Calculated properties

## tetragonal HfTiGa₂ (P4/mmm), Mo at the Hf position, 1 in 8
DFT (PBEsol) results
substitution energy: 0.70 eV

## monoclinic TeSe₂ (C2), Sb at the Te position, 1 in 8
r²SCAN+rVV10 results
remark: doubtful: it includes the strain energy of another functional's geometry
substitution energy: -0.16 eV

## cubic MgRhPdZn (F4̄3m), In at the Mg position, 1 in 8
r²SCAN+SOC results
remark: doubtful
substitution energy: 0.06 eV

## monoclinic KNbO₃ (Pm), La at the K position, 1 in 6
MACE-MPA-0 (machine-learned potential) results
substitution energy: -3.12 eV

## monoclinic Cu₄Zn₈Sn (C2/m), Hg at the Zn position (14-fold site), 1 in 16
optB86b-vdW results
remark: doubtful: it includes the strain energy of another functional's geometry
substitution energy: 0.36 eV

## tetragonal Sn₂Si₅Ge₇ (I4̄m2), Sb at the Ge position (site 1 of 4), 1 in 14
DFT (PBEsol) results
substitution energy: 0.87 eV

## orthorhombic PtSi (Pnma), Ag at the Pt position, 1 in 16
WC results
remark: doubtful: it includes the strain energy of another functional's geometry
substitution energy: 2.16 eV

## rhombohedral Ca₂Pt₃Sn (R3̄m), Au at the Pt position, 1 in 12
r2SCAN meta-GGA results
substitution energy: 0.71 eV

## beta-cristobalite SiO₂ (I4̄2d), Be at the Si position, 1 in 16
DFT (PBEsol) results
substitution energy: 6.43 eV

## Ca3Ni7Zn2 (C2/m), Cu substituting for Zn, 1 in 6
DFT (PBEsol) results
substitution energy: 0.44 eV

## FeGe2 (I4/mcm), Sb substituting for Ge, 1 in 16
DFT (PBEsol) results
substitution energy: 0.65 eV

## Hf2IrNi3Si4 (P-4m2), Al substituting for Ni (8-fold site), 1 in 12
DFT (PBEsol) results
substitution energy: 0.80 eV

## HgO (P3221), Ge substituting for Hg, 1 in 12
HSE06 hybrid DFT results
remark: doubtful: it includes the strain energy of another functional's geometry
substitution energy: -1.91 eV

## monoclinic AgAuS (P2₁/m), Te at the S position, 1 in 12
MACE-MPA-0+D3(BJ) (machine-learned potential) results
substitution energy: 0.44 eV

## rhombohedral In₂Al₅As₇ (R3m), Hg at the In position (site 1 of 2), 1 in 6
r²SCAN+rVV10 results
remark: doubtful: it includes the strain energy of another functional's geometry
substitution energy: 1.48 eV

## Sr6NbO8 (I4/mmm), Cl substituting for O (6-fold site), 1 in 16
DFT (PBEsol) results
substitution energy: 4.23 eV

## tetragonal Ti₂Mo₂Ru (I4/mmm), Zr at the Ti position, 1 in 10
r2SCAN meta-GGA results
substitution energy: 0.49 eV

## rhombohedral In₄Te₂SeS (R3m), Si at the In position (site 1 of 4), 1 in 16
vdW-DF3-opt2 results
remark: doubtful: it includes the strain energy of another functional's geometry
substitution energy: 1.40 eV

## chalcopyrite-type ZnGeP₂, Pt at the Ge position, 1 in 8
MS-B86bl results
remark: doubtful: it includes the strain energy of another functional's geometry
substitution energy: 1.13 eV

## V2O3F3 (P1), Mo substituting for V (site 1 of 4), 1 in 12
r2SCAN meta-GGA results
remark: doubtful: two programs disagree under PBEsol
substitution energy: 1.49 eV

## WC-type ZrTe, vanadium at the Zr position, 1 in 18
MACE-MPA-0 (machine-learned potential) results
substitution energy: 2.19 eV

## rhombohedral Ti₂InN (R3̄m), Al at the In position, 1 in 7
DFT (PBEsol) results
substitution energy: -0.14 eV

## tetragonal Ti₂NbSi₂ (P4/mbm), Sc at the Ti position, 1 in 12
r²SCAN+rVV10 results
remark: doubtful: it includes the strain energy of another functional's geometry
substitution energy: 0.47 eV

## triclinic Rb₄In₂S₅ (P1̄), Tl at the In position (site 2 of 2), 1 in 8
DFT (PBEsol) results
substitution energy: 1.26 eV